Simulation summary

## Cu3SbTe4 (space group P-43m)
DFT-LDA results
calculated band gap Eg: 0.00 eV

## Sr2ZrPbO6 (space group P21/c)
r2SCAN+rVV10 results
remark: doubtful: it includes the strain energy of another functional's geometry
heat of formation: -2.87 eV/atom

## Ag3ClI2 (space group Imm2)
TPSS results
calculated minimum direct energy gap: 1.529 eV

## ordered Hf0.5Zr0.5N (space group P-6m2)
MS-PBEl results
remark: doubtful
average vF: 4.805 10⁵ m/s

## ZrV2N (space group P4/nmm)
DFT (PBEsol) results
cell volume per atom: 12.7 Å³ per atom

## AuCl3 (space group P21/c), pressurized to 8 GPa
HSE06+D3(BJ) results
calculated band gap Eg: 1.96 eV

## LuGaO3 (space group Imma)
DFT (PBEsol) results
heat of formation: -2.72 eV/atom

## HfZrMo4O16 (space group C2/m), under uniaxial strain of +1% in the [100] direction
DFT (PBEsol) results
longest Zr bond length in the first coordination shell: 2.088 Å

## hexagonal Mg2Ni (space group P6222), +0.75% shear strain between [11-20] and [1-100]
MACE-MPA-0 (machine-learned potential) results
E(ε) − E(0): 0.095 meV/atom
shear stress component: 0.234 GPa

## Hf3Zr6Ti3Fe2Se4 (space group P31m), at 3 GPa
HSE12+SOC results
mean density of states in a window of roughly ±0.4 eV centred on EF: 0.411 states/eV per atom

## Cu2ZnSiSe4 (space group Pmn21), pressurized to 2 GPa
DFT-LDA results
median photon energy of the optical transitions: 4.271 eV

## FeMoS4Cl (space group P4/nmm)
r2SCAN+rVV10 results
heat of formation: -0.47 eV/atom

## BaBiSe2F (space group P4/nmm)
GW (G0W0 from r2SCAN) results
calculated band gap Eg: 1.13 eV

## ZrSnTe10 (space group Amm2)
rev-vdW-DF2 results
cell volume per atom: 34.3 Å³ per atom

## anticotunnite Li2O, pressurized to 16 GPa
r2SCAN meta-GGA results
hole effective mass (harmonic mean over directions): 1.495 mₑ

## TiVSn2S8 (space group P-3m1)
HLE17 results
magnetic moment per atom: 0.08 μB per atom